Simulation summary

| Formula | Space group | Case | Functional | Remark | Result |
|---|---|---|---|---|---|
| an isolated pair of neutral Au and Bi atoms | - | lowest electronic state found, classical scattering by the repulsive part of the potential, by centre-of-mass energy | scalar-relativistic Hartree-Fock | not checked against measurements | momentum-transfer cross section (at 100 eV) 6.33 Å²; momentum-transfer cross section (at 300 eV) 4.23 Å²; momentum-transfer cross section (at 1000 eV) 2.49 Å²; momentum-transfer cross section (at 3000 eV) 1.43 Å² |
| YPdGa₂ intermetallic | Cmcm, no. 63 | r2SCAN structure, axes a < c < b | LAK + Boltzmann transport with a constant relaxation time | the same calculation in r2SCAN missed its lab check on Hall coefficients for a constant mean free path | ordinary weak-field Hall coefficient at 295 K (negative if electron-like) (field along a) 2.88 ×10⁻¹⁰ m³/C; ordinary weak-field Hall coefficient at 295 K (negative if electron-like) (field along b) 6.39 ×10⁻¹⁰ m³/C; ordinary weak-field Hall coefficient at 295 K (negative if electron-like) (field along c) 4.59 ×10⁻¹⁰ m³/C; ordinary weak-field Hall coefficient at 295 K (negative if electron-like) (averaged over directions) 4.62 ×10⁻¹⁰ m³/C |
| amorphous In-Ga-Zn oxide (In:Ga:Zn = 2:3:1) | - | O atom (bonded to 1 In and 2 Ga at 1.83 to 2.19 Å), defect-free, quenched sample 1 | HSE06 on r2SCAN geometries | such values missed their lab check; a learned potential made the glass | quadrupole coupling C_Q of ¹⁷O 5.97 MHz |
| step in which adsorbed N(CH₃)₂ and adsorbed N₂H₄ react to give adsorbed HN(CH₃)₂ and adsorbed NH₂NH on N/Ti-terminated TiN(100) | - | - | RPBE//rev-vdW-DF2 | not checked against measurements | reaction energy (each species adsorbed separately) -0.25 eV |
| clean (100) face of silicon with p(2×2)-ordered buckled dimers | - | band of the symmetric C-H stretch of CH3 bonded to Si (3 modes per cell) at the reacting site after the step SiMe3Cl → SiMe3* + Cl*, 1.2 nm² cell | r2SCAN+rVV10 | the product may have lower forms | harmonic wavenumber of the band's lowest mode 2996 cm-1; harmonic wavenumber of the band's highest mode 3008 cm-1 |
| an isolated pair of neutral Se and W atoms | - | lowest electronic state found, relative to the separate atoms | scalar-relativistic PBE0 | not checked against measurements | interaction energy (0.35 Å apart) 8617.2 eV; interaction energy (0.4 Å apart) 5869.4 eV; interaction energy (0.45 Å apart) 4134.1 eV; interaction energy (0.5 Å apart) 2969.7 eV; interaction energy (0.6 Å apart) 1553.6 eV; interaction energy (0.7 Å apart) 859.3 eV |
| amorphous indium gallium zinc oxide with an atomic ratio of In:Ga:Zn = 1:1:2 | - | O atom (bonded to 2 In and 2 Zn; 3.09 Å from the defect) at an O vacancy (charge 0; the missing O was bonded to 1 In and 3 Zn; nearest metals In at 1.6 Å, Zn at 1.8 Å, Zn at 2.3 Å, Zn at 2.4 Å and Ga at 3.6 Å) | HSE06 on r2SCAN geometries | such values missed their lab check; a learned potential made the glass | quadrupole coupling C_Q of ¹⁷O -3.14 MHz |
| gas-phase dissociative ionization e⁻ + BMe2(NCO) → BMe(NCO) + CH3⁺ + 2 e⁻ | - | - | r2SCAN-D4//ωB97X-D3(BJ) | not checked against measurements | thermochemical threshold energy at 0 K 14.16 eV |
| the reaction C2H5* → CH3CH* + H* on Al-terminated Al3Ti(110) | - | - | optB88-vdW//rev-vdW-DF2 | the same calculation in rev-vdW-DF2 missed its lab check | activation barrier from the adsorbed reactant 1.13 eV |
| clean monoclinic HfO₂(1̄11) slab | - | C atom (bonded to 3 H and C) of intact adsorbed EtOH, coverage 0.76 per nm² | PBEsol ΔSCF on r2SCAN+rVV10 geometries | not checked against measurements | core-level C 1s binding-energy shift (relative to C bonded to 3 H and C in gaseous EtOH) -0.35 eV |
| Ru on the Si site at the Σ11 (113)[11̄0] symmetric tilt grain boundary in fluorite CoSi₂ | - | substituting on the most open Si site, one solute atom per 0.94 nm² | r2SCAN | not checked against measurements; the solute relaxes over 1 Å off that site | segregation energy from a substitutional site in bulk CoSi2 (negative if bound) 0.14 eV |
| CH₃NH(ads) → CH₂NH(ads) + H(ads) on the Ru(101̄5) surface | - | - | rev-vdW-DF2 | not checked against measurements | reaction energy (each species adsorbed separately) -0.17 eV |
| monoclinic (P21/c) Hf0.5Zr0.5O2 with Al on 6.25% of the cation sites, Sc on 6.25% of the cation sites and compensating vacancies on 3.12% of the O sites | - | stress-free, one quasi-random Hf14Zr14Al2Sc2O62 cell | PBEsol | not checked against measurements | mean optical permittivity 4.99 |
| atomic hydrogen adsorbed on the Rh(111) surface at a cyclopentadienyl precoverage of 1.9 nm⁻² | - | 1.57 nm² cell | rev-vdW-DF2 | - | shortest bond from adsorbate H to surface Rh 1.85 Å |
| gaseous Ru(allyl)I | - | name: (allyl)iodoruthenium | B2GP-PLYP-D3(BJ)//ωB97X-D3(BJ) | not checked against measurements; a ground state's spin is unsure | adiabatic ionization energy 7.65 eV |
| Si dangling bond (backed by two Si and one O) with P in place of the Si near the interface of HfO2 on Si(001) | - | 0.6 Å into the Si from interface 2, the lower (001) face of Si against HfO2 | HSE06 | one site in one model; one charge is only metastable; this method missed its lab check | transition level above valence band of Si (+1/0) -0.43 eV |
| a-SiO₂ in the dried state (surface concentration of free OH: 1.4/nm²) with Si sites that are strained and exposed | - | reaction O-H* + Ru(tmm)(CO)3 → O-Ru(CO)3(tmm·H)* (Ru(tmm)(CO)3 = tricarbonyl(trimethylenemethane)ruthenium) at a full inhibitor layer of aniline (bound by aniline → C6H6N* + H*; 1.4 per nm²), 1.45 nm² cell | r2SCAN+rVV10 | an unconfirmed saddle; one patch of a glass that a learned potential made; the slab has a lower form | reacting H-C distance at the transition state 1.86 Å; reacting Ru-O distance at the transition state 2.73 Å; reacting O-H distance at the transition state 0.99 Å; reacting Ru-C distance at the transition state 3.17 Å |
| gas-phase reaction e + Ta(OH) → OH⁺ + Ta + 2e | - | - | PBE0-D3(BJ)//ωB97X-D3(BJ) | not checked against measurements; includes a large, rough spin-orbit shift; an atom's spin-orbit lowering may be too small | thermochemical threshold energy at 0 K 17.66 eV |
| Cu2O | Pn-3m | Cr on Cu's site | HSE06 | spin-orbit coupling matters here, and is left out; less sure for a partly filled d or f shell; this method missed its lab check | transition level above valence band (+1/0) 0.80 eV; transition level below conduction band (+1/0) 1.23 eV |
| amorphous indium gallium zinc oxide with an atomic ratio of In:Ga:Zn = 3:1:1 | - | In atom (bonded to 6 O; 3.52 Å from the defect) at interstitial H (charge -1; as a hydroxyl; nearest metals In at 2.5 Å, Zn at 2.7 Å, In at 2.7 Å, In at 2.8 Å and Zn at 3.1 Å) | LAK on r2SCAN geometries | such values missed their lab check, which had only other elements; a learned potential made the glass; it may ionize in a larger cell; metals trap two of the electrons, and in HSE06 such forms are almost never as stable as charge +1 | quadrupole coupling C_Q of ¹¹⁵In 167 MHz |
| gas-phase reaction Ti(GeH3)(NMe2)3 → Ti(NMe2)3 + GeH3 | - | - | PBE0-D3(BJ) | - | Ti-Ge distance to the leaving ligand in the reactant 2.624 Å; total Wiberg-Mayer bond order to the leaving ligand 0.75; relaxed force constant of the bond that breaks 103 N/m; Bader charge on the leaving ligand in the reactant -0.51 e; electronic dissociation energy to unrelaxed fragments 275 kJ/mol |
| an isolated pair of neutral Ne and Kr atoms | - | lowest electronic state found, relative to the separate atoms | scalar-relativistic MP2 | the same calculation in r2SCAN missed its lab check on noble gases' repulsion below 80 eV | interaction energy (0.15 Å apart) 11868.8 eV; interaction energy (0.2 Å apart) 6944.8 eV; interaction energy (0.25 Å apart) 4405.1 eV; interaction energy (0.3 Å apart) 2895.4 eV; interaction energy (0.35 Å apart) 1971.1 eV; interaction energy (0.4 Å apart) 1388.2 eV |
| first transition state in the aqueous cleavage of the Si-N bond of Si(OH)3-NHSiH3 (a cluster model of silicon nitride) by HF with acetic acid | - | 3 further explicit waters, etchant at 1 mol/L, its parts already together, associative path; at this point: Si-F forms | ωB97M-V/SMD//B3LYP-D4 | - | Si-N Wiberg bond order (bond to the leaving group) 0.55; intrinsic atomic orbital charge on the central Si 1.89 e; intrinsic atomic orbital charge on the leaving N -0.96 e; Si-F Wiberg bond order (forming bond) 0.12 |
| gas-phase dissociation MgCpBr → MgCp + Br | - | - | CCSD(T)//ωB97X-D3(BJ) | not checked against measurements | bond dissociation energy at 0 K 4.26 eV |
| gaseous [InH2(NEtMe)]2 | - | - | PBE0-D3(BJ) | - | In-H distance (centre to ligand) 1.725 Å; In-N distance (centre to ligand) 2.230 Å; intrinsic atomic orbital charge on the central In 0.60 e; Bader charge on the central In 1.28 e; distance between the two central atoms 3.248 Å |
| indium nitride InN | P6₃mc, no. 186 | inversion boundary (IDB* model) with (101̄0) boundary plane, under 3% compressive strain along the plane's normal, counting the work against that constant stress | HSE06 on r2SCAN geometries | not checked against measurements | fault energy 230 mJ/m² |
| dissociative electron capture by gaseous MoHF₃ to give MoHF₂ + F⁻ | - | - | r2SCAN-D4//ωB97X-D3(BJ) | not checked against measurements | thermochemical threshold energy at 0 K 2.07 eV |
| V_O near the a-SiO₂/a-InGaZnO₄ interface | - | 1.2 Å into the amorphous InGaZnO4 from interface 2, at a site bonded to 3 In, Fermi level at the VBM of amorphous InGaZnO4, against O2 molecules | r2SCAN | one site in one model; not converged with the cell's size; an unsure charge correction; not checked against measurements | formation energy (charge -2) 7.78 eV |
| aluminum nitride AlN | - | nitrogen vacancy neighboring an oxygen-for-nitrogen substitution, charge -1, spin 1/2, about Cs symmetry, nucleus: Al with 2 N at 2.01 to 2.02 Å and 1 Al at 2.61 Å, with the most spin | HSE06 | the isotropic part lacks core polarization | isotropic ²⁷Al hyperfine coupling a -0.48 MHz; axial ²⁷Al hyperfine coupling b (A∥ = a + 2b) 17.2 MHz |
| isolated system of one neutral niobium atom and one neutral cadmium atom | - | lowest electronic state found, relative to the separate atoms | scalar-relativistic LDA | not checked against measurements | interaction energy (0.7 Å apart) 962.1 eV; interaction energy (0.8 Å apart) 565.9 eV; interaction energy (0.9 Å apart) 341.2 eV; interaction energy (1 Å apart) 213.1 eV; interaction energy (1.1 Å apart) 137.2 eV; interaction energy (1.2 Å apart) 90.21 eV |
| a-InGaZnO₄ obtained at a quenching rate of 3 K ps⁻¹ | - | O atom (bonded to 1 In, 1 Ga and 1 Zn; 3.13 Å from the defect) at interstitial H (charge -1; as a hydroxyl; nearest metals Zn at 2.4 Å, Ga at 2.5 Å, In at 2.6 Å, In at 2.7 Å and Zn at 3.0 Å) | HSE06 on r2SCAN geometries | such values missed their lab check; a learned potential made the glass; it may ionize in a larger cell; metals trap two of the electrons, and in HSE06 such forms are almost never as stable as charge +1; includes a lasting rearrangement of the glass | quadrupole coupling C_Q of ¹⁷O 4.54 MHz |
| gaseous IrMe2 | - | name: dimethyliridium | ωB97M-V//ωB97X-D3(BJ) | a ground state's spin is unsure | change in the anion's energy on relaxing from the neutral's geometry -0.02 eV |